DD-PBE0 on HSE06 geometries run on ordered Hf0.5Zr0.5O2 (Pc, No. 7), Sc_Hf-Y_Hf, polar orthorhombic phase, Hf and Zr in alternate (001) planes, charge -1, spin 1/2, about C1 symmetry, nucleus: Sc with 7 O at 2.05 to 2.32 Å, part of the defect, 2.05 Å from the atom with the most spin (remark: this charge is never the stable one) finished: net spin on the atom (in its Voronoi cell) = -0.016 electrons
HSE06 + a hydrogenic model with r2SCAN's band mass run on tetragonal BaTiO3 (P4mm), interstitial Pt (remark: the perfect host is probably unstable at 0 K; a lower state may be missing; spin-orbit coupling matters here, and is left out; less sure for a partly filled d or f shell; the host's gap is unsure; this method missed its lab check) finished: transition level above valence band (+2/+1) = 3.35 eV, transition level below conduction band (+2/+1) = 0.00 eV, transition level above valence band (+1/0) = 3.35 eV, transition level below conduction band (+1/0) = 0.00 eV
r2SCAN+rVV10 run on bare AlN(10-10) surface, reaction ZnEt2 → ZnEt* + Et* (dissociative adsorption), 0.93 nm² supercell finished: zero-point correction to the reaction energy (from the separated reactants to the product) = 0.01 eV
HSE06 run on diamond (C), O_C-Va_C, lowest-energy structure taken separately for each charge finished: change in formation energy at a hydrostatic volume change of -1.5% (charge 0) = 15 meV, change in formation energy at a hydrostatic volume change of +1.5% (charge 0) = -26 meV, change in formation energy at -2% biaxial strain in the (001) plane in the most favourable orientation (charge 0) = -28 meV, change in formation energy at +2% biaxial strain in the (001) plane in the most favourable orientation (charge 0) = -122 meV, change in formation energy at -1% strain under uniaxial stress along [110] in the most favourable orientation (charge 0) = -27 meV, change in formation energy at +1% strain under uniaxial stress along [110] in the most favourable orientation (charge 0) = -47 meV